Computed values

Calculations on technetium incorporated on the silicon sublattice in alpha-quartz silicon dioxide (N↑ − N↓ equivalent to 3 μB at q = -2 and 4 μB at q = -3, higher-lying local minimum at q = -2) with HISS (remark: an unsure charge correction) yield a total mass-weighted distortion ΔQ (-2/-3) of 4.05 amu^½ Å and a ΔR_max between charge states -2 and -3 of 0.40 Å. Calculations on Zn on Si's site in 4H-SiC (space group P63mc) (on the hexagonal site of Si, net spin 3 μB at charge +1 and 2 μB at charge 0) with DD-r2SCAN (remark: the spin is unsure) yield a total mass-weighted distortion ΔQ (+1/0) of 1.02 amu^½ Å and a ΔR_max between charge states +1 and 0 of 0.10 Å.